First-principles data

Q: What does r2SCAN+rVV10 give for HfCl4 adsorbed on a full inhibitor layer of butanal (bound by butanal + H* → C4H9O*; 3.0 per nm²) on monoclinic ZrO$_2$($\bar{1}$11), hydroxylated (4.5 bridging OH per nm²) (1.33 nm² surface unit cell)?
A: The shortest adsorbate–surface Cl–Zr distance (Cl of the adsorbate, Zr of the surface) is 2.64 Å, the closest Hf···O contact, Hf of the molecule to O of an inhibitor is 2.26 Å, the shortest adsorbate–surface Hf–O distance (Hf of the adsorbate, O of the surface) is 2.09 Å, the vertical distance of the precursor's Hf above the undisturbed layer's highest heavy atom is -2.3 Å and the net charge of the adsorbed molecule by Bader charge analysis is -0.10 e.

Q: What does PBE0-D3(BJ)/SMD//B3LYP-D4 give for the hydrolysis of the Si-H bond of Si(GeH$_3$)$_2$(OH)-H (SiGe cluster model) in water (microsolvated by 3 additional waters, in pure water, associative channel) (remark: this method missed its lab check; in ωB97M-V/SMD it lies below a neighboring minimum, so is no barrier from that side)?
A: The free energy of TS1 with respect to the isolated reactants at 25 °C (Si–O formation with 2 H transfers) is 74.9 kJ mol⁻¹.

Task: estimate the DFT-r2SCAN result for a Zn atom (bonded to 4 O; to 5 O without the defect; 3.78 Å from the defect) at interstitial H (charge -1; as a hydroxyl; nearest metals Zn at 2.3 Å, In at 2.6 Å, Zn at 2.9 Å, In at 2.9 Å and Ga at 2.9 Å) in amorphous InGaZnO4 of low density (5.53 g/cm³) (remark: such values missed their lab check; a learned potential made the glass; metals trap two of the electrons, and in HSE06 such forms are almost never as stable as charge +1).
Answer: ⁶⁷Zn quadrupole coupling C_Q (eQV_zz/h) 27.8 MHz and EFG tensor asymmetry 0.53

Q: What does rev-vdW-DF2 give for the (101) face of tetragonal tungsten disilicide (WSi$_2$) in I4/mmm, no. 139 (outer planes as cut: W/Si/Si/W at depths of 0.0/1.0/2.0/3.0 Å, axes: 3.2 × 3.2 × 7.9 Å) (remark: not checked against measurements)?
A: The electron work function is 4.2 eV.
As measured, WSi2 (I4/mmm) has a work function of 4.62 eV.

Task: estimate the r2SCAN-D4//PBE0-D3(BJ) result for the gas-phase reaction GeH3Me → GeH3 + Me.
Answer: bond strength as the dissociation enthalpy at T = 298 K 302.6 kJ mol⁻¹

Task: estimate the ωB97X-D3(BJ) result for gaseous SnMe3(NC4H8)⁺ (doublet, cation of: trimethyl(pyrrolidino)tin).
Answer: ZPE 6.198 eV

Q: What does DFT-PBEsol give for As on the O site (AsO) in alpha-alumina (+5 charge state, As relaxes to an interstitial-like position next to the vacated site) (remark: its small supercell probably lowers the symmetry; rough, as an atom is too loosely held to be harmonic)?
A: The As–O stretching force constant for the 2 nearest O atoms among the neighbors of As and of its initial site is 25.0 eV/Å², the As–Al stretching force constant for the 2 nearest Al atoms among the neighbors of As and of its initial site is 3.0 eV/Å², the As–Al stretching force constant for the 3rd nearest Al among the neighbors of As and of its initial site is 4.0 eV/Å² and the stretching constant k(As–Al) for the 4th nearest Al among atoms neighboring As or its starting site is 3.9 eV/Å².

Task: estimate the PBEsol (partly with r2SCAN force constants) + T-matrix and Boltzmann transport result for interstitial Ta (Ta$_\text{i}$) in 3C-silicon carbide (charge state +3, free-carrier scattering neglected, defect concentration 1 × 10²⁰ cm⁻³) (remark: the same calculation in r2SCAN missed its lab check on dopants that give free carriers; the defect's scattering is probably a little low; from a small supercell, whose images affect the defect strongly; rough, as a distortion around the defect is nearly unstable).
Answer: mean phonon-defect scattering rate τ⁻¹ at 2 THz from the force-constant perturbation V$_K$ alone 3.2 ns⁻¹, mean phonon-defect scattering rate τ⁻¹ at 3 THz from the force-constant perturbation V$_K$ alone 160 ns⁻¹, mean phonon-defect scattering rate τ⁻¹ at 4 THz from the force-constant perturbation V$_K$ alone 65 ns⁻¹, mean phonon-defect scattering rate τ⁻¹ at 6 THz from the force-constant perturbation V$_K$ alone 67 ns⁻¹, mean phonon-defect scattering rate τ⁻¹ at 8 THz from the force-constant perturbation V$_K$ alone 160 ns⁻¹ and mean phonon-defect scattering rate τ⁻¹ at 12 THz from the force-constant perturbation V$_K$ alone 190 ns⁻¹

Q: What does CCSD(T)//PBE0-D3(BJ) give for the gas-phase reaction Al(CH2CHCH2)(N(CH3)2)2 → Al(CH2CHCH)(N(CH3)2) + HN(CH3)2 (remark: the same calculation in ωB97M-V missed its lab check on main-group barriers; the saddle lies below the separated products)?
A: The single-step activation enthalpy at 298 K is 154.9 kJ mol⁻¹.

Task: estimate the PBE0-D3(BJ) result for gaseous Sb(nPr)3.
Answer: r(Sb-C) between the central atom and the ligand 2.172 Å, intrinsic atomic orbital charge on the central Sb 0.68 e and net Bader charge on the Sb center 1.02 e

Q: What does rev-vdW-DF2 give for CF3C(O)CCOH adsorbed on Ir(211) (remark: this method missed its lab check)?
A: The adsorption energy E$_{ads}$ (negative = bound) is -4.36 eV and the formation energy with H$_2$O(g), CH$_4$(g), HF(g) and H$_2$(g) as reference species is 5.85 eV.

Q: What does HSE06 on r2SCAN geometries give for Tl_Al at the (10$\bar{1}$0) IDB* inversion domain boundary in hexagonal aluminum nitride (AlN) in P6$_3$mc, no. 186 (net charge 0 e) (remark: not checked against measurements)?
A: The E$_{seg}$ at the site nearest the fault plane, negative for binding is 0.100 eV and the segregation energy at the lowest-energy site near the fault (negative = bound) is -0.009 eV.

Q: What does CCSD(T)//PBE0-D3(BJ) give for the gas-phase reaction AsBr3 + H2O → AsBr2(OH) + HBr (remark: not checked against measurements)?
A: The reaction enthalpy at 298 K is 30.5 kJ mol⁻¹.

Task: estimate the CCSD(T)//ωB97X-D3(BJ) result for gas-phase negative ion formation via e⁻ + GeF$_2$Br$_2$ → GeF$_2$Br⁻ + Br (remark: not checked against measurements).
Answer: thermodynamic threshold (T = 0 K) -0.50 eV

Q: What does DFT-r2SCAN give for a Ga atom (bonded to 4 O; 2.89 Å from the defect) at interstitial H (charge -1; as H on metal; nearest metals Ga at 1.6 Å, Zn at 1.8 Å, Ga at 2.9 Å, Ga at 3.2 Å and Zn at 3.2 Å) in a-Ga-Zn-O (cation ratio Ga:Zn = 2:1) (remark: not checked against measurements; a learned potential made the glass; usually not the lowest form at this charge; includes a lasting rearrangement of the glass; without the cell's charged background, about 0.2 eV higher per unit of positive charge; with the core hole its sign may differ)?
A: The Ga 1s XPS binding energy shift (initial-state approximation) referenced to the mean of all Ga sites in the defect-free film is 0.30 eV and the Ga 1s binding energy shift in the initial-state approximation, relative to the same atom without the defect is -0.04 eV.

Task: estimate the r2SCAN+rVV10 result for a Hf atom (bonded to 10 C and 2 Cl, and to O of the surface) of intact adsorbed HfCp2Cl2 on O-precovered Ru(0001) (0.25 ML, hcp sites, 2×2) (adsorption density 0.99 nm⁻²).
Answer: smallest bond length d(Hf–C) 2.46 Å, length of the longest hafnium–carbon bond 2.62 Å, smallest bond length d(Hf–Cl) 2.69 Å, length of the longest hafnium–chlorine bond 2.70 Å, adsorbate–surface Hf–O bond length 2.13 Å and z − z(top heavy atom of the adsorbate-free surface) 2.1 Å

Task: estimate the transition-state theory on rev-vdW-DF2//r2SCAN+rVV10 result for the reaction O-SiH(NMe2)2* → O-SiH(NMeCH2)* + HNMe2 (hydrogen transfer between ligands; following O-H* + SiH(NMe2)3 → O-SiH(NMe2)2* + HNMe2; the grafted Si is bonded to one O of the surface) on amorphous SiO2 with 4.1 OH per nm² (1.45 nm² cell) (remark: not checked against measurements; one patch of a glass that a learned potential made; the products lie above the transition state).
Answer: common logarithm of the reaction rate constant over the barrier (s⁻¹) at T = 100 °C -18.0, common logarithm of the reaction rate constant over the barrier (s⁻¹) at T = 200 °C -11.3, common logarithm of the reaction rate constant over the barrier (s⁻¹) at T = 300 °C -7.0 and common logarithm of the reaction rate constant over the barrier (s⁻¹) at T = 400 °C -4.0

Q: What does r2SCAN+rVV10//rev-vdW-DF2 give for the reaction CH3OH* → CH2OH* + H* on Al-terminated Al3Ti(110) (remark: the same calculation in rev-vdW-DF2 missed its lab check)?
A: The reaction barrier measured from the adsorbed reactant is 1.74 eV and the saddle-point energy with respect to the gaseous reactant is 0.96 eV.

Task: estimate the HSE06 on r2SCAN geometries result for an In atom (bonded to 6 O; 3.72 Å from the defect) at interstitial H (charge -1; as H on metal; nearest metals In at 1.9 Å, In at 1.9 Å, Zn at 2.8 Å, Zn at 2.9 Å and In at 3.1 Å) in a-In-Zn-O (cation ratio In:Zn = 5:1) (remark: such values missed their lab check, which had only other elements; a learned potential made the glass; usually not the lowest form at this charge; includes a lasting rearrangement of the glass).
Answer: quadrupole coupling constant C_Q of ¹¹⁵In 203 MHz

Task: estimate the TASK result for an O vacancy near the interface of amorphous ZrO2 on amorphous Al2O3 (4.2 Å into the amorphous ZrO2 from interface 1, at a site bonded to 3 Zr) (remark: one site in one model; shallow levels aren't counted; a nearby site is lower; a lower state of another sort isn't counted; a lower structure may be missing).
Answer: most stable defect charge state with the Fermi energy at the amorphous ZrO$_2$ valence-band edge 2 e and defect charge state with the Fermi level at the conduction band edge of amorphous ZrO$_2$ -2 e

Task: estimate the HSE06+rVV10 on r2SCAN+rVV10 geometries result for lone potassium atom on a free-standing one-layer GaS membrane with one missing S atom in the top face (remark: the same calculation in r2SCAN+rVV10 missed its lab check; may not be converged).
Answer: transition-state energy for penetration relative to the free atom 1.49 eV and E$_{TS}$ for penetration vs. adatom on the pristine sheet 2.71 eV

Task: estimate the DFT-r2SCAN result for an In atom (with a share of the trapped electrons; neighbours O at 2.12, 2.15, 2.19, 2.36 and 2.42 Å; nearest metal Zn at 2.78 Å; 4.71 Å from the defect) at interstitial H (charge -1; as a hydroxyl; nearest metals Ga at 2.3 Å, Zn at 2.5 Å, Zn at 2.5 Å, Zn at 2.5 Å and Ga at 2.6 Å) in amorphous oxide with a metal composition of In:Ga:Zn = 4:2:3 (remark: a learned potential made the glass; it may ionize in a larger cell; metals trap two of the electrons, and in HSE06 such forms are almost never as stable as charge +1).
Answer: increase in s-electron count within the atomic sphere relative to the same atom without the defect 0.11

Task: estimate the rev-vdW-DF2 with HSE06 band edges result for Be on the B site (BeB) in c-boron nitride (each chemical potential set to the energy per atom of the pure element) (remark: not checked against measurements).
Answer: energy of defect formation with the Fermi level at the gap centre 0.49 eV and favoured charge state with the Fermi energy at the middle of the band gap -1 e

Task: estimate the transition-state theory on rev-vdW-DF2//r2SCAN+rVV10 result for the etch step *MoO2 + *O → MoO3(g) (the Mo is an adatom, and takes O from the terrace) on O-covered Mo(110) (8.0 O atoms per nm² on the terrace) (surface unit cell of 1.12 nm²) (remark: not checked against measurements; a higher saddle may lie on the way; the products lie above the transition state; the saddle may be that of another motion).
Answer: log10(k [s⁻¹]) of the activated step at 25 °C 2.6, log10(k [s⁻¹]) of the activated step at 250 °C 6.9 and log10(k [s⁻¹]) of the activated step at 600 °C 9.3

Task: estimate the RPBE//rev-vdW-DF2 result for the reaction Co(CO)(NO)* → Co(CO)* + NO* on Al/Co-terminated CoAl(110) (remark: this method puts whole depositions too far uphill).
Answer: reaction energy with each species adsorbed separately 0.25 eV

Task: estimate the B2GP-PLYP-D3(BJ)//ωB97X-D3(BJ) result for the gas-phase dissociative electron attachment e⁻ + SiMeF2 → SiMeF + F⁻ (remark: not checked against measurements).
Answer: thermodynamic threshold (T = 0 K) 1.86 eV

Task: estimate the r2SCAN with half a core hole result for an O atom (neighbours Ga at 1.82 Å (which has 4 O), Zn at 1.97 Å (4 O), In at 2.09 Å (5 O)) in amorphous oxide with a metal composition of In:Ga:Zn = 1:3:2 (pristine structure from quench run 2, 1 eV line broadening, absolute energy scale set by the measured peak of ZnO) (remark: not checked against measurements; a learned potential made the glass).
Answer: O K-edge XAS peak cross-section (1st of 3 peaks) 1.13 Mb, σ$_{abs}$ at O K-edge peak 2 of 3 1.04 Mb and O K-edge XANES peak cross-section (peak 3 of 3) 0.55 Mb

Task: estimate the r2SCAN (VASP) result for Bi_P at the (111) intrinsic stacking fault in cubic aluminum phosphide (AlP) in F$\bar{4}$3m, no. 216 (net charge 0 e) (remark: not checked against measurements; no larger than its uncertainty).
Answer: change in the fault energy per 1% of sites (of the P sites, estimated for a dilute random solution) -0.2 mJ/m²

Q: What does ωB97X-D3(BJ) give for gaseous InH(OMe)⁻ (singlet, anion of: hydrido(methoxo)indium)?
A: The ZPE is 1.202 eV, the lowest normal-mode frequency (harmonic) is 85 cm⁻¹ and the highest harmonic frequency ω$_{max}$ is 2963 cm⁻¹.

Q: What does rev-vdW-DF2//r2SCAN+rVV10 give for tetrakis(dimethylamido)hafnium adsorbed on a full inhibitor layer of acetylacetone (enol) (bound by Hacac → C5H7O2* + H*; 2.6 per nm²) on pristine C54-TiSi$_2$(001) (1.57 nm² surface unit cell) (remark: not checked against measurements; the slab has a lower form)?
A: The molecular adsorption energy, E(surface + molecule) − E(surface) − E(molecule) is -0.50 eV.

Task: estimate the PBEsol + Boltzmann transport with a constant mean free path result for cubic Ca$_3$Pb in Pm$\bar{3}$m, no. 221 (r2SCAN-relaxed structure) (remark: not checked against measurements; it has a gap, or nearly one, in some functional, so may be no metal; the lattice has imaginary phonons at 295 K in one or more functionals).
Answer: transverse orbital magnetoresistance Δρ/ρ at Bλ = 100 T nm (averaged over three axes) 5.2 %, transverse orbital magnetoresistance Δρ/ρ at Bλ = 1000 T nm (averaged over three axes) 150 %, longitudinal orbital MR (three-axis average, field × mean free path = 100 T nm) 2.9 % and longitudinal orbital MR (three-axis average, field × mean free path = 1000 T nm) 23 %

Task: estimate the B2GP-PLYP-D3(BJ)//ωB97X-D3(BJ) result for the gas-phase dissociation AlMe(NMe2)2 → Al(NMe2)2 + CH3 (remark: not checked against measurements).
Answer: dissociation energy at 0 K 3.53 eV